Calculated properties

sapphire (Al2O3), defect pair of a vacancy on the Al sublattice and F at the O position by HSE06 (remark: F_O–v_Al(+3) can rearrange into a lower defect; the host may rearrange around F_O–v_Al(+3); the host may rearrange around F_O–v_Al(+2)) → triple donor level (+2/+3) above E_v 0.21 eV, triple donor level (+2/+3) below E_c 7.89 eV
rock-salt NZr, vacancy-mediated Ge diffusion on the Zr sublattice by r²SCAN → E_m (3D) 2.89 eV, highest TS energy among impurity hops 0.80 eV
LuV0.25Fe0.75O3 (Pnma), random alloy by r²SCAN+U → average magnitude of the local Fe spin moment (atomic spheres) 3.93 μB, average magnitude of the local V spin moment (atomic spheres) 1.43 μB
rhombohedral As2Ru3Ti2(01-12) (R3m, no. 160), As termination above As and 2 Ru, from the bulk band edges by r²SCAN → VBM depth below vacuum 4.95 eV